First-principles data

Zr3Ta3Ga4 [Amm2]
functional: PBE
density: 9.942 g/cm³
mean distance to the nearest neighbour: 2.653 Å
lattice constant a: 3.540 Å
lattice constant b: 10.13 Å
lattice constant c: 10.20 Å
mean distance from the Ga site to its first shell of neighbours: 2.840 Å

Au3Co3Sn2 [R-3m]
functional: vdW-DF-cx
net moment: 0.42 μB per atom